DFT results

Q: What does r²SCAN+rVV10 shifted to the HSE06 gap give for trigonal Cl₆MgNaSm (#163)?
A: The refractive index at 589 nm (E ⊥ c) is 1.74 and the index of refraction for c-polarized light (589 nm) is 1.71.

Q: What does r²SCAN give for orthorhombic Cr₂Ga₆Hf₃ (#59)?
A: The mean Hf Bader volume is 15.2 Å³, the mean Cr Bader volume is 13.4 Å³ and the mean Ga Bader volume is 18.5 Å³.

Task: estimate the r²SCAN shifted to the HSE06 gap result for YOsH5 (Cmcm).
Answer: zero-frequency electronic refractive index 2.69, optical dielectric constant 7.23, optical constant n at 589 nm 2.92, Δn(λ → ∞) 0.249, birefringence Δn at 589 nm 0.481 and photon energy hν at the 1 per micron onset of direct absorption 2.62 eV

Task: estimate the r²SCAN result for tetragonal P₂Pd₂Rh₅Sc₃ (#139).
Answer: absorptive part of the interband relative permittivity at 0.5 eV 47, absorptive part of the interband relative permittivity at 0.75 eV 34, absorptive part of the interband relative permittivity at 1 eV 33, absorptive part of the interband relative permittivity at 1.25 eV 24, absorptive part of the interband relative permittivity at 1.5 eV 22 and absorptive part of the interband relative permittivity at 2 eV 23

Q: What does r²SCAN give for orthorhombic Ge₂SeY₃ (#71)?
A: The bare plasma frequency ωpl is 3.36 eV, the root-mean-square Fermi velocity is 5.04 ×10⁵ m/s, the resistivity–mean free path product (ρλ) is 23.4 ×10⁻¹⁶ Ω m², the plasma frequency along the direction where it is lowest is 2.73 eV, the maximum Drude plasma frequency is 3.77 eV and the product of bulk resistivity and mean free path (ρ0λ) along the optimal axis is 19.5 ×10⁻¹⁶ Ω m².

Task: estimate the r²SCAN+U+rVV10 result for triclinic Mn(H₂PO₄)₂·4H₂O (#2).
Answer: electron effective mass m* 0.50 m_0

Task: estimate the r²SCAN result for Ba3Sr2Ga2 (C2/m).
Answer: single-crystal elastic constant C44 8.1 GPa, single-crystal elastic constant C55 7.0 GPa, single-crystal elastic constant C66 13.7 GPa, single-crystal elastic constant C15 -2.3 GPa, single-crystal elastic constant C25 -0.7 GPa and single-crystal elastic constant C35 1.4 GPa

Task: estimate the r²SCAN result for orthorhombic Ba₆H₂₆Mg₇ (#71).
Answer: pressure derivative of the band gap 15.0 meV/GPa, calculated volume deformation potential of the band gap aV -0.59 eV, calculated logarithmic volume derivative of the minimum direct bandgap -1.65 eV and hydrostatic bulk modulus 39.1 GPa